Calculated properties

compound	symmetry	case	theory	remark	result
NiAl	Pm-3m	free-standing 1.73 nm thick (111) film, 21 atomic layers, both faces Al-terminated	DFT (r2SCAN)	-	relaxed interlayer spacing (layers 1 and 2 from the top) 0.832 Å; relaxed interlayer spacing (layers 2 and 3 from the top) 0.679 Å; relaxed interlayer spacing (layers 3 and 4 from the top) 0.920 Å
cubic Mo	Im-3m	isolated 2.28 nm thick (111) slab, 25 atomic layers	DFT (r2SCAN)	-	relaxed interlayer spacing (layers 1 and 2 from the top) 0.719 Å; relaxed interlayer spacing (layers 2 and 3 from the top) 0.713 Å; relaxed interlayer spacing (layers 3 and 4 from the top) 1.022 Å
cubic Ir	Fm-3m	isolated 1.09 nm thick (110) slab, 8 atomic layers	DFT (r2SCAN)	magnetic here, unlike the bulk, perhaps spuriously	relaxed interlayer spacing (layers 1 and 2 from the top) 1.158 Å; relaxed interlayer spacing (layers 2 and 3 from the top) 1.449 Å; relaxed interlayer spacing (layers 3 and 4 from the top) 1.366 Å
NiSi	Pnma	free-standing 0.56 nm thick (001) film, 8 atomic layers, both faces Si-terminated and cut 0.59 Å above the next Ni layer	DFT (r2SCAN)	-	relaxed interlayer spacing (layers 1 and 2 from the top) 0.398 Å; relaxed interlayer spacing (layers 2 and 3 from the top) 0.636 Å; relaxed interlayer spacing (layers 3 and 4 from the top) 0.393 Å
tetragonal Al3Ti	I4/mmm	isolated 0.69 nm thick (112) slab, D022 structure, 3 atomic layers	DFT (r2SCAN)	magnetic here, unlike the bulk, perhaps spuriously	relaxed interlayer spacing (layers 1 and 2 from the top) 2.288 Å; relaxed interlayer spacing (layers 2 and 3 from the top) 2.288 Å
cubic RuAl	Pm-3m	isolated 0.63 nm thick (110) slab, 3 atomic layers	DFT (r2SCAN)	-	relaxed interlayer spacing (layers 1 and 2 from the top) 2.084 Å; relaxed interlayer spacing (layers 2 and 3 from the top) 2.084 Å
cubic Au	Fm-3m	isolated 1.17 nm thick (110) slab, 8 atomic layers	DFT (r2SCAN)	-	relaxed interlayer spacing (layers 1 and 2 from the top) 1.252 Å; relaxed interlayer spacing (layers 2 and 3 from the top) 1.595 Å; relaxed interlayer spacing (layers 3 and 4 from the top) 1.399 Å
orthorhombic Ru2Si	Pnma	isolated 0.4 nm thick (010) slab, 2 atomic layers	DFT (r2SCAN)	-	relaxed interlayer spacing (layers 1 and 2 from the top) 1.958 Å
cubic Rh	Fm-3m	isolated 0.67 nm thick (110) slab, 5 atomic layers, with 9.8 O atoms/nm² adsorbed in an ordered layer on the top face	DFT (r2SCAN)	magnetic here, unlike the bulk, perhaps spuriously	relaxed interlayer spacing (layers 1 and 2 from the top) 1.298 Å; relaxed interlayer spacing (layers 2 and 3 from the top) 1.416 Å; relaxed interlayer spacing (layers 3 and 4 from the top) 1.295 Å
Ag	Fm-3m	free-standing 0.95 nm thick (111) film, 4 atomic layers	DFT (r2SCAN)	-	relaxed interlayer spacing (layers 1 and 2 from the top) 2.357 Å; relaxed interlayer spacing (layers 2 and 3 from the top) 2.337 Å; relaxed interlayer spacing (layers 3 and 4 from the top) 2.357 Å
cubic Cu	Fm-3m	isolated 1.43 nm thick (100) slab, 8 atomic layers	DFT (r2SCAN)	-	relaxed interlayer spacing (layers 1 and 2 from the top) 1.741 Å; relaxed interlayer spacing (layers 2 and 3 from the top) 1.805 Å; relaxed interlayer spacing (layers 3 and 4 from the top) 1.807 Å
orthorhombic TiSi	Pnma	isolated 1.25 nm thick (001) slab, 20 atomic layers, both faces Si/Ti-terminated and cut 1.13 Å above the next Si/Ti layer	DFT (r2SCAN)	-	relaxed interlayer spacing (layers 1 and 2 from the top, negative as they have swapped) -0.098 Å; relaxed interlayer spacing (layers 2 and 3 from the top) 0.932 Å; relaxed interlayer spacing (layers 3 and 4 from the top) 0.264 Å
cubic ZrN	Fm-3m	isolated 0.4 nm thick (111) slab, 3 atomic layers, both faces Zr-terminated	DFT (r2SCAN)	magnetic here, unlike the bulk, perhaps spuriously	relaxed interlayer spacing (layers 1 and 2 from the top) 1.241 Å; relaxed interlayer spacing (layers 2 and 3 from the top) 1.241 Å
tetragonal WSi2	I4/mmm	isolated 1.17 nm thick (001) slab, 9 atomic layers, both faces Si-terminated and cut 1.29 Å above the next W layer	DFT (r2SCAN)	-	relaxed interlayer spacing (layers 1 and 2 from the top) 1.241 Å; relaxed interlayer spacing (layers 2 and 3 from the top) 1.271 Å; relaxed interlayer spacing (layers 3 and 4 from the top) 1.298 Å
cubic CoSi2	Fm-3m	isolated 3.07 nm thick (111) slab, 30 atomic layers, both faces Si-terminated and cut 0.77 Å above the next Co layer, with 8.2 H atoms/nm² adsorbed in an ordered layer on the top face	DFT (r2SCAN)	-	relaxed interlayer spacing (layers 1 and 2 from the top) 0.458 Å; relaxed interlayer spacing (layers 2 and 3 from the top) 0.902 Å; relaxed interlayer spacing (layers 3 and 4 from the top) 1.502 Å
tetragonal CuAl2	I4/mcm	isolated 3.96 nm thick (110) slab, 37 atomic layers, both faces Al-terminated and cut 1.35 Å above the next Al layer	DFT (r2SCAN)	-	relaxed interlayer spacing (layers 1 and 2 from the top) 1.240 Å; relaxed interlayer spacing (layers 2 and 3 from the top) 0.900 Å; relaxed interlayer spacing (layers 3 and 4 from the top) 0.703 Å